| Crystal | Theory | Remark | Result |
|---|---|---|---|
| melt-quenched amorphous Si₀.₈₄B₀.₁₆O₀.₈₀₅N₀.₇₄₃ | r²SCAN with HSE06's shift | a learned potential made the glass | theoretical Tauc gap 5.18 eV; refractive index at 633 nm 1.724 |
| melt-quenched amorphous Si₄₄Te₅₆ | r²SCAN with HSE06's shift | a learned potential made the glass; this method failed a lab check: Tauc gap, between like materials | theoretical Tauc gap 1.21 eV |
| melt-quenched amorphous As₄₅Te₁₇Se₃₃S₅ | r²SCAN with HSE06's shift | a learned potential made the glass; this method failed a lab check: Tauc gap, between like materials | theoretical Tauc gap 1.26 eV |
| melt-quenched amorphous Ge₃₀As₃₀Se₄₀ (at.%) | r²SCAN with HSE06's shift | a learned potential made the glass; this method failed a lab check: Tauc gap, between like materials | theoretical Tauc gap 1.10 eV |
| amorphous Sb31As13Se56 | r²SCAN with HSE06's shift | a learned potential made the glass; this method failed a lab check: Tauc gap, between like materials | theoretical Tauc gap 1.26 eV |
| melt-quenched amorphous 50SiO₂·39ZnO·11TiO₂ | r²SCAN with HSE06's shift | a learned potential made the glass | theoretical Tauc gap 4.69 eV; refractive index at 633 nm 1.697 |
| melt-quenched amorphous Ge₃₉Te₁₃Se₄₈ | r²SCAN with HSE06's shift | a learned potential made the glass; this method failed a lab check: Tauc gap, between like materials | theoretical Tauc gap 1.03 eV |
| melt-quenched amorphous 60.3ZrO₂·33.9HfO₂·5.8Al₂O₃ | r²SCAN with HSE06's shift | a learned potential made the glass | theoretical Tauc gap 5.29 eV; refractive index at 633 nm 2.112 |
| melt-quenched amorphous 39.1La₂O₃·49.6HfO₂·11.3Nb₂O₅ | r²SCAN with HSE06's shift | a learned potential made the glass | theoretical Tauc gap 4.69 eV; refractive index at 633 nm 2.080 |
| melt-quenched amorphous Ge₁₂Te₄₄Se₄₄ | r²SCAN with HSE06's shift | a learned potential made the glass; this method failed a lab check: Tauc gap, between like materials | theoretical Tauc gap 0.838 eV |
| melt-quenched amorphous Hf₀.₄Al₀.₃₅Zr₀.₂₅O₀.₇₈₃N₀.₆₉₅ | r²SCAN with HSE06's shift | a learned potential made the glass | theoretical Tauc gap 3.53 eV; refractive index at 633 nm 2.322 |
| amorphous Ge33Te50Se17 | r²SCAN with HSE06's shift | a learned potential made the glass; this method failed a lab check: Tauc gap, between like materials | theoretical Tauc gap 0.693 eV |
| melt-quenched amorphous 36.8Al₂O₃·23.2Ta₂O₅·28.8SiO₂·11.2HfO₂ | r²SCAN with HSE06's shift | a learned potential made the glass | theoretical Tauc gap 5.19 eV; refractive index at 633 nm 1.803 |
| melt-quenched amorphous Si₀.₆Al₀.₃₅Y₀.₀₅O₀.₇₉N₀.₆₇₃ | r²SCAN with HSE06's shift | a learned potential made the glass | theoretical Tauc gap 5.16 eV; refractive index at 633 nm 1.817 |
| melt-quenched amorphous Si₂₇Te₃₇Se₃₆ | r²SCAN with HSE06's shift | a learned potential made the glass; this method failed a lab check: Tauc gap, between like materials | theoretical Tauc gap 1.28 eV |
| amorphous Al53Mg24Ca17B6 oxide | r²SCAN with HSE06's shift | a learned potential made the glass | theoretical Tauc gap 5.31 eV; refractive index at 633 nm 1.671 |
| melt-quenched amorphous 18.3Al₂O₃·28.4TiO₂·27.2SiO₂·26HfO₂ | r²SCAN with HSE06's shift | a learned potential made the glass | theoretical Tauc gap 4.37 eV; refractive index at 633 nm 1.886 |
| melt-quenched amorphous 74SiO₂·26SrO | r²SCAN with HSE06's shift | a learned potential made the glass | theoretical Tauc gap 6.48 eV; refractive index at 633 nm 1.561 |
| melt-quenched amorphous Ge₄₀As₂₉Te₃₁ | r²SCAN with HSE06's shift | a learned potential made the glass; this method failed a lab check: Tauc gap, between like materials | theoretical Tauc gap 0.425 eV |
| melt-quenched amorphous Ga₃₀Ge₈As₁₄Se₄₈ | r²SCAN with HSE06's shift | a learned potential made the glass; this method failed a lab check: Tauc gap, between like materials | theoretical Tauc gap 1.37 eV |
| amorphous Si36As28Se36 | r²SCAN with HSE06's shift | a learned potential made the glass; this method failed a lab check: Tauc gap, between like materials | theoretical Tauc gap 1.84 eV |
| amorphous Ge25As17Se44Te14 | r²SCAN with HSE06's shift | a learned potential made the glass; this method failed a lab check: Tauc gap, between like materials | theoretical Tauc gap 1.10 eV |
| melt-quenched amorphous As₂₅Sb₂₆Se₄₉ | r²SCAN with HSE06's shift | a learned potential made the glass; this method failed a lab check: Tauc gap, between like materials | theoretical Tauc gap 1.18 eV |
| melt-quenched amorphous Zr₀.₅₅Si₀.₃₈Al₀.₀₇O₁.₁₀₈N₀.₅₇₁ | r²SCAN with HSE06's shift | a learned potential made the glass | theoretical Tauc gap 3.83 eV; refractive index at 633 nm 2.155 |
| melt-quenched amorphous Ge₄₂Te₂₈S₃₀ | r²SCAN with HSE06's shift | a learned potential made the glass; this method failed a lab check: Tauc gap, between like materials | theoretical Tauc gap 0.732 eV |
| melt-quenched amorphous Ge₂₃Se₃₈S₃₉ | r²SCAN with HSE06's shift | a learned potential made the glass; this method failed a lab check: Tauc gap, between like materials | theoretical Tauc gap 2.09 eV |
| melt-quenched amorphous SiO₀.₂₄N₁.₁₇₃ | r²SCAN with HSE06's shift | a learned potential made the glass | theoretical Tauc gap 4.63 eV; refractive index at 633 nm 1.951 |
| amorphous Al61B39 oxide | r²SCAN with HSE06's shift | a learned potential made the glass | theoretical Tauc gap 6.30 eV; refractive index at 633 nm 1.606 |
| melt-quenched amorphous (Ta₂O₅)₀.₇₉(Ga₂O₃)₀.₂₁ | r²SCAN with HSE06's shift | a learned potential made the glass | theoretical Tauc gap 4.69 eV; refractive index at 633 nm 2.055 |
| melt-quenched amorphous Ge₃₄As₃₆Se₃₀ | r²SCAN with HSE06's shift | a learned potential made the glass; this method failed a lab check: Tauc gap, between like materials | theoretical Tauc gap 0.935 eV |
| melt-quenched amorphous 29.1Ta₂O₅·50.7HfO₂·20.1La₂O₃ | r²SCAN with HSE06's shift | a learned potential made the glass | theoretical Tauc gap 5.03 eV; refractive index at 633 nm 2.079 |
| amorphous Ge20P14Te59S7 | r²SCAN with HSE06's shift | a learned potential made the glass; this method failed a lab check: Tauc gap, between like materials | theoretical Tauc gap 0.624 eV |